{"formula": "Mn2Rh4SnSb", "sg": "R-3m", "xc": "DFT-r2SCAN", "transport spin polarization [%]": 83, "lowest plasma frequency ωp along any direction [eV]": 4.10, "highest Drude plasma frequency along any direction [eV]": 4.74, "product of bulk resistivity and electron mean free path [10⁻¹⁶ Ω m²]": 16.6, "ρ0λ along the optimal transport axis [10⁻¹⁶ Ω m²]": 15.2, "resistivity scaling figure of merit ρ0 × λ (worst axis) [10⁻¹⁶ Ω m²]": 20.2}